Computed values

| formula | system | method | remark | log10 of the forward rate constant in s⁻¹ at 200 °C | log10 of the forward rate constant in s⁻¹ at 300 °C | log10 of the forward rate constant in s⁻¹ at 400 °C | log10 of the reaction probability per incident gas molecule at 300 °C |
|---|---|---|---|---|---|---|---|
| reaction Ni(iPr-dad)2* → Ni(CH3CH(CH3)NCHCHNC(CH3)CH3)(iPr-dad)* + H* on Al-terminated Ni2Al3(10-11) | iPr-dad: 1,4-diisopropyl-1,4-diazabutadiene | harmonic transition-state theory on r2SCAN+rVV10//rev-vdW-DF2 | the same calculation in rev-vdW-DF2 missed its lab check on barriers; a reactant or product has no intact minimum | 0.4 | 2.4 | 3.8 | 0.0 |